Calculations on CH<sub>3</sub>CH* + O* -> CH<sub>3</sub>C* + OH* on Ru (10-11) with RPBE//rev-vdW-DF2 (remark: not checked against measurements) yield a reaction energy relative to isolated adsorbed species, without coadsorbate interactions of -0.20 eV. With r2SCAN+rVV10//rev-vdW-DF2, we obtain for CH<sub>3</sub>C(CH<sub>3</sub>)O* + O* -> CH<sub>3</sub>C(CH<sub>2</sub>)O* + OH* on Mo (110) (remark: not checked against measurements) a reaction energy relative to isolated adsorbed species, without coadsorbate interactions of 0.44 eV. With r2SCAN+rVV10//rev-vdW-DF2, we obtain for the reaction CCHCHCHCO* + O* → CCHCCHCO* + OH* on Co(0001) (remark: not checked against measurements; its magnetic state may differ from rev-vdW-DF2's) a reaction energy relative to isolated adsorbed species, without coadsorbate interactions of 0.28 eV.